Computed values

Q: What does r²SCAN give for Ca2Pd12Ge7 [P-6]?
A: The E_f is -0.65 eV per atom.

Q: What does r²SCAN+U+rVV10 give for FeGa2O4 [Imma]?
A: The V/N is 10.3 Å³ per atom.

Q: What does r²SCAN give for Ag5Mg [P-62m, no. 189]?
A: The V/N is 17.4 Å³ per atom.

Q: What does r²SCAN give for the (001) facet of Sn2Ga4RuGd2 [I4/mmm, no. 139]?
A: The Ead (intact H2, r2SCAN) is -0.10 eV.

Q: What does r²SCAN give for the (011) facet of Zn4GdCa [Imm2, no. 44]?
A: The surface energy γ is 0.86 J m⁻².

Q: What does band alignment (HSE06, as a correction to r²SCAN+rVV10) give for the (100) facet of CoP2 [P2_1/c, no. 14]?
A: The energy difference EC − E(H⁺/H₂) at pH 7 (HSE06, vacuum scale) is -0.58 eV, the E(O₂/H₂O) − EV (HSE06, pH 7) is 0.11 eV and the limiting overpotential available for splitting neutral water on the most stable crystal face at the HSE06 level is -0.58 eV.

Task: estimate the HSEsol result for Zn16Si16Sb31N [P1] (no spin).
Answer: calculated Eg 0.77 eV

Task: estimate the r²SCAN result for Cu2Sr5N4 [P4/ncc, no. 130] (elements: metals).
Answer: lowest energy change on exchanging the positions of two dissimilar atoms 2.10 eV

Task: estimate the r²SCAN+rVV10 result for CuSbS [Pnma, no. 62].
Answer: E_f -0.19 eV per atom

Q: What does r²SCAN give for the (11-20) surface of Zr2Mn3Ni [R-3m]?
A: The surface energy γ is 1.96 J m⁻².

Task: estimate the r²SCAN result for Sn2Mn3 [Pnma, no. 62].
Answer: bulk modulus 67 GPa

Task: estimate the r²SCAN result for the (100) facet of In5Co2Hf4 [P2/m, no. 10].
Answer: surface energy γ 1.30 J m⁻²

Q: What does r²SCAN give for GaZr63 [Im-3m, no. 229] (nonmagnetic calculation)?
A: The ρ is 6.55 g/cm^3, the cohesive energy is 5.55 eV per atom and the density of states at the Fermi energy is 1.483 per eV per atom.

Q: What does HSE06 give for HfCa4N4 [P-1, no. 2]?
A: The calculated minimum direct energy gap is 2.28 eV and the calculated band gap in the presence of spin-orbit coupling is 2.15 eV.

Task: estimate the r²SCAN+rVV10 result for NbSeS [R3m, no. 160].
Answer: ρ 5.34 g/cm^3, signed distance to the hull of all other phases (positive above) 13 meV/atom and cohesive energy 5.30 eV per atom

Task: estimate the the study of doping limits (r²SCAN, against HSE06's band edges) result for Mg2C3 [C2/m, no. 12].
Answer: CBM energy minus n-type Fermi-level pinning energy 0.112 eV and p-type dopability limit above the valence band edge 0.32 eV

Task: estimate the r²SCAN+rVV10 result for Nb5S8 [P312].
Answer: V/N 18.5 Å³ per atom

Task: estimate the r²SCAN result for the (110) facet of AgLiO [I4/mmm, no. 139].
Answer: ionization potential 4.49 eV

Task: estimate the r²SCAN result for ReCd15Hg8Se16S8 [P1, no. 1].
Answer: ρ 6.21 g/cm^3, signed distance to the hull of all other phases (positive above) 104 meV/atom, cohesive energy 2.41 eV per atom and density of states at the Fermi energy 0.07 per eV per atom

Task: estimate the a learned potential, in random cells that it relaxed and DFT didn't result for Pd8Fe [I4/mmm, no. 139].
Answer: chemical ordering energy from an ML potential on its own optimized structures, without DFT reoptimization 18 meV/atom

Task: estimate the r²SCAN+rVV10 result for the (11-22) facet of SnInSrH [P3m1, no. 156] (remark: may be polar).
Answer: surface energy γ 0.83 J m⁻²

Task: estimate the r²SCAN result for the (010) facet of InMg2AgSe4 [Cm, no. 8] (remark: on (010), next to In and Se).
Answer: H2 dissociation barrier relative to the adsorbed molecule at the r2SCAN level 0.88 eV, kinetic barrier to dissociative adsorption of H2 gas with the r2SCAN meta-GGA 0.736 eV, DFT-r2SCAN energy of side-by-side H2 dissociation products 0.48 eV and ETS for H2 dissociation in r2SCAN 0.74 eV

Task: estimate the r²SCAN+rVV10 result for the (103) surface of SrZnBi2 [I4/mmm].
Answer: surface energy γ 0.59 J m⁻²

Task: estimate the HSE06+D3 result for ordered Mg0.2Hg0.8Te [I-4m2, no. 119].
Answer: calculated minimum direct energy gap 0.60 eV, calculated band gap in the presence of spin-orbit coupling 0.31 eV, ρ 7.33 g/cm^3 and signed distance to the hull of all other phases (positive above) 17 meV/atom